{"compound": "ferroelectric LiNbO3", "space_group": "R3c, No. 161", "method": "mBJ", "remark": "doubtful", "m_h* (harmonic average over directions) [m0]": 2.512}
{"compound": "InSc4N5", "space_group": "R3m", "method": "PBE", "m_h* (harmonic average over directions) [m0]": 0.640}